HfNi₅P₂ [Immm, #71]; r2SCAN; minimum Ni–P interatomic distance: 2.12 angstrom; minimum Hf–P interatomic distance: 2.75 angstrom
Sr2MnTaO6 [C2/m]; r2SCAN+U (remark: Some of its fitted couplings may be false, so none of these values can be relied on); average spin moment m_s per Mn site including the moments it induces: 4 Bohr magnetons